First-principles data

Compound; Case; Functional; Remark; Gibbs free energy rise ΔG (25 °C, between the two barrier-defining points of ωB97M-V) [kJ mol⁻¹]
the aqueous cleavage of the Si-O bond of SiF3-OGe(OH)3 (a cluster model of SiGe's oxide) by H3PO4; 3 further explicit waters, etchant at 1 mol/L, associative path; B3LYP-D4/C-PCM; this method missed its lab check; 42.4